[DD-PBE0] Cl on O's site in amorphous In-Ga oxide (In:Ga = 1:1), mean over sites (remark: a learned potential made the glass; not checked against measurements; a lower hop is often missed; one hop doesn't show how mobile it is): smallest single-hop migration energy barrier for Cl at charge +1 = 1.91 eV
[RPBE on r²SCAN geometries] TiTaN2 (I41/amd), Be migration by the vacancy mechanism, an ordered alloy, on N's site, paired with a vacancy of N (remark: not checked against measurements; activation energies built on it missed their lab check): energy barrier for migration parallel to [010] = 2.32 eV, upper bound on the migration barrier for three-dimensional diffusion = 2.83 eV, highest saddle-point energy for solute jumps, relative to the most stable solute–vacancy pair = 1.94 eV
[DFT (r2SCAN)] wurtzite GaN (P63mc), B on Ga's site next to interstitial Ga, charge 0, Cs symmetry, local vibrational mode: the 2nd highest of 4, mostly of atoms other than the defect's B: fractional contribution to the kinetic energy of the mode from one nitrogen atom located 1.32 Å from the defect boron = 0.70, fractional contribution of a nearby nitrogen atom to the kinetic energy of the mode (greater of 2 such contributions) = 0.09, normalised kinetic energy distribution (KED) weight of the N atom contributing less to the mode out of 2 nearby = 0.09, fraction of the mode's kinetic energy on a nearby Ga atom = 0.02
[r²SCAN on HSE06 geometries] HfZrO4 (Pc), Al on Hf's site next to Ta on Hf's site, polar orthorhombic phase, Hf and Zr in alternate (001) planes, charge +1, spin 1/2, about C1 symmetry, nucleus: Hf with 7 O at 2.05 to 2.27 Å, 3.72 Å from the atom with the most spin: spin density integrated over the atom's Voronoi cell = -0.001 electrons
[r²SCAN+rVV10] bare β-Ga2O3(010), reaction H2O → OH* + H* (dissociative adsorption), in-plane supercell area 1.37 nm²: zero-point correction to E_ads before reaction = 0.07 eV, ZPE correction to the reaction energy, separated reactants → product = 0.10 eV
[DFT (r2SCAN)] hexagonal WC (tungsten carbide) (P-6m2, No. 187), structure type WC, shear plane (11-20), shear direction [0001], other σij = 0: shear stress based on instantaneous area at a shear strain γ of 1.4% = 4.44 GPa, shear stress based on instantaneous area at a shear strain γ of 3.5% = 11.0 GPa, shear stress based on instantaneous area at a shear strain γ of 7% = 21.3 GPa, shear stress based on instantaneous area at a shear strain γ of 10.5% = 30.2 GPa, shear stress based on instantaneous area at a shear strain γ of 14% = 37.1 GPa, shear stress based on instantaneous area at a shear strain γ of 17.5% = 40.8 GPa
[hybrid DFT (HSE06)] tetragonal STO (I4/mcm, No. 140), Rh-on-Ti substitution (Rh_Ti), defect charge 0, electron spin 1/2, point symmetry ~C1 (remark: some of the distortion may be the host's own): total spin-up minus spin-down population of the O atoms = 0.34 electrons, total spin-up minus spin-down population of the Rh atoms = 0.66 electrons, total spin-up minus spin-down population of the Sr atoms = 0.00 electrons, total spin-up minus spin-down population of the Ti atoms = -0.01 electrons
[RPBE on rescaled rev-vdW-DF2 geometries] Sc in place of one Ir atom in the top plane of the stepped Ir(211) surface (remark: the same calculation in rev-vdW-DF2 missed its lab check on pure metals; run without spin, though it may be magnetic): E_f(Sc_Ir) with respect to solid Sc and Ir = -2.90 eV, energy of segregation from the corresponding site 4.6 Å deep to this site (negative if favorable) = -1.12 eV
[RPBE at r²SCAN's lattice] rutile stannic oxide (P42/mnm, No. 136), Ga-on-Sn substitution complexed with interstitial H (Ga_Sn–H_i), charge 0, Cs symmetry, local vibrational mode: the highest of 4, mainly a stretch of O-H: harmonic vibrational frequency = 3266 cm⁻¹
[r²SCAN+rVV10 on rev-vdW-DF2 geometries] bare (111)-oriented platinum surface, ordered monolayer of the phosphonic acid C8H19O3P (R-PO(OH)2 → RPO3H* + ½ H2, R = octyl), molecular coverage 5 nm⁻², 1 per periodic cell (remark: not checked against measurements): work function Φ of the uncoated substrate = 5.84 eV
[PBEsol ΔSCF on r²SCAN+rVV10 geometries] ZrO2(-111) (monoclinic, hydroxylated, bridging OH at 4.5 nm⁻²), C atom (in C5H7O2; bonded to 3 H and C; one of 2 alike) of reacted acetylacetone (enol) (split into C5H7O2 (on Zr) and H (on O)), 0.75 nm⁻² coverage (remark: not checked against measurements; other products may be lower): ΔBE(C 1s) relative to the C bonded to 3 H and C in gaseous acacH, average of 2 such atoms = -1.26 eV
[PBE0-D3(BJ) on r²SCAN+rVV10 geometries] amorphous SiO2 of ordinary density, built by bond switching, reaction Si-O + H2 → Si-H + H-O of one molecule with one Si-O bond, at one 1.64 Å bond picked for a low product, with the attacked Si bonded to 4 O, and the leaving O to 2 Si at an angle of 143° to the bond (remark: barely checked against measurements; the glass is a bond-switching model; probably about 0.2 eV too low, to judge by coupled cluster on molecules): energy of the transition state with respect to the separated reactants (free molecule and glass) = 2.03 eV, Ea (from the molecule's lowest state next to the bond) = 2.17 eV
[r²SCAN + harmonic transition-state theory] cubic Mo3Si (trimolybdenum silicide) (Pm-3n, No. 223), Ar interstitial migration (remark: not checked against measurements; the small cell strains the interstitial, raising its energy; most of the impurity would be trapped at vacancies, so a measured diffusivity would be lower): log₁₀ D (D in m²/s) at 100 °C = -11.4, log₁₀ D (D in m²/s) at 400 °C = -9.3, log₁₀ D (D in m²/s) at 800 °C = -8.3, diffusion Ea (local Arrhenius slope, 400 °C) = 0.35 eV, common logarithm of the diffusion frequency factor D₀ in m²/s at 400 °C = -6.7
[RPBE//rev-vdW-DF2] (CH3)3CNH2* on Rh(111) at an acac precoverage of 1.9 nm⁻², 1.57 nm² cell, acac: acetylacetonate (remark: the same calculation in rev-vdW-DF2 missed its lab check on clean surfaces): E_ads (negative if bound) = 0.14 eV
[transition-state theory with Eckart tunneling on CCSD(T)//ωB97X-D3(BJ)] the gas-phase protolysis WCl5I + HI → WCl4I2 + HCl (remark: the same calculation in ωB97M-V missed its lab check on rates; its basis overbinds saddles with such heavy atoms, so the barrier is probably too low): common logarithm of the high-pressure limiting rate coefficient in cm³ molecule⁻¹ s⁻¹ at 100 °C = -28.6, common logarithm of the high-pressure limiting rate coefficient in cm³ molecule⁻¹ s⁻¹ at 200 °C = -25.3, common logarithm of the high-pressure limiting rate coefficient in cm³ molecule⁻¹ s⁻¹ at 300 °C = -23.2, common logarithm of the high-pressure limiting rate coefficient in cm³ molecule⁻¹ s⁻¹ at 400 °C = -21.7
[r²SCAN on HSE06 geometries] 3C-silicon carbide, P-on-Si substitution complexed with interstitial H (P_Si–H_i), 3C polytype, charge +1, spin 1/2, about C3v symmetry, nucleus: C with 1 P at 1.77 Å and 3 Si at 1.92 Å, 1.77 Å from the atom with the most spin, mean of 3 alike (remark: this charge is never the stable one; in a test radical the isotropic part was over 25% off the all-electron value): carbon-13 contact hyperfine coupling = 16.8 MHz, anisotropic ¹³C HFC A_aniso (A∥ = A_iso + 2A_aniso) = 4.50 MHz
[rev-vdW-DF2] Mo(NH3)P(PF3)2* on the Mo/N-terminated β-Mo2N(001) surface: shortest adsorbate-to-substrate Mo–N bond distance = 2.07 angstrom, shortest Mo(adsorbate)–Mo(surface) bond length = 2.79 angstrom, shortest adsorbate-to-substrate F–Mo bond distance = 2.40 angstrom, shortest adsorbate-to-substrate P–Mo bond distance = 2.51 angstrom, longest Mo–P bond in the adsorbed species = 2.63 angstrom, longest F–P bond in the adsorbed species = 1.69 angstrom
[binary-encounter-Bethe (BEB) theory on G0W0 levels//ωB97X-D3(BJ)] gaseous Y(NH2)(NMe2)2, name: amidobis(dimethylamido)yttrium (remark: not checked against measurements): k_ion (Maxwellian electrons, kBT = 2 eV) = 1.4e-15 m³/s, k_ion (Maxwellian electrons, kBT = 3 eV) = 8.4e-15 m³/s, k_ion (Maxwellian electrons, kBT = 5 eV) = 4.4e-14 m³/s, k_ion (Maxwellian electrons, kBT = 10 eV) = 2e-13 m³/s
[r²SCAN+rVV10] pristine bixbyite In2O3(111) surface, ligand transfer O* + COF2 → O-COF* + F*, which hands F to a top In atom (originally bonded to 5 O), 1.78 nm² slab cell (remark: the saddle covers only a later part of the step): interatomic F-In distance in the activated complex (bond made by the reaction) = 2.06 angstrom, interatomic C-O distance in the activated complex (bond made by the reaction) = 1.33 angstrom, C-F separation at the saddle point (bond broken in the reaction) = 1.89 angstrom, lower-bound estimate of the imaginary harmonic frequency at the transition state = 93 cm⁻¹
[DFT (r2SCAN)] hexagonal Ti2AlN (P63/mmc, No. 194), Cr-on-Al substitution (Cr_Al) (remark: not checked against measurements): dissolution energy of Cr with elemental bulk Cr and Al as reference states = 1.46 eV
[r²SCAN+rVV10] shorted parallel-plate capacitor made of (0001)-oriented WZ ZnO and (111)-oriented, zirconium-terminated ZrN electrodes, 8 cation planes thick, rock-salt ZrN strained to fit the film, single domain, at the interface that the polarization points toward (remark: not checked against measurements; an interface reacted; the film reconstructed here): distance along the interface normal from the film's last cations to the 1st electrode layer = 3.17 angstrom, first-layer buckling of the electrode = 0.00 angstrom, net Bader charge on the half of the electrode adjacent to the interface = 12.18 e/nm², mean Bader charge q_Bader of the film's outermost O = -1.39 e, max. height of film O above the film's terminating cation layer = 2.01 angstrom
[DFT (r2SCAN)] amorphous oxide of In and Ga in the atomic ratio 1:2, Ga atom (bonded to 4 O; 3.04 Å from the defect) at an O vacancy holding two H (charge 0; as two H on metals; the missing O was bonded to 2 In and 1 Ga; nearest metals Ga at 1.9 Å, Ga at 2.7 Å, In at 2.9 Å, Ga at 3.2 Å and In at 3.3 Å) (remark: not checked against measurements; a learned potential made the glass; with the core hole its sign may differ): Ga 1s XPS binding energy shift (initial-state approximation) referenced to the mean of all Ga sites in the defect-free film = 0.28 eV, initial-state Ga 1s core-level shift (CLS) from the same atom's binding energy in the pristine structure = -0.07 eV
[DFT (r2SCAN)] amorphous oxide of In and Ga in the atomic ratio 2:1, O atom (bonded to 2 In and 1 Ga; 3.55 Å from the defect) at an O vacancy holding one H (charge +1; as H on metal; the missing O was bonded to 2 In and 1 Ga; nearest metals Ga at 2.0 Å, In at 2.1 Å, In at 2.2 Å, In at 3.4 Å and In at 3.6 Å) (remark: not checked against measurements; a learned potential made the glass; includes a lasting rearrangement of the glass; without the cell's charged background, about 0.2 eV higher per unit of positive charge; with the core hole its sign may differ): O 1s XPS binding energy shift (initial-state approximation) referenced to the mean of all O sites in the defect-free film = -0.02 eV, initial-state O 1s core-level shift (CLS) from the same atom's binding energy in the pristine structure = 0.08 eV
[ωB97M-V//ωB97X-D3(BJ)] gas-phase dissociative ionization e⁻ + Hf(NMe2)3(OAc) → Hf(NMe2)3 + OAc⁺ (rearranged) + 2 e⁻ (remark: not checked against measurements): 0 K thermochemical limit for the reaction = 13.64 eV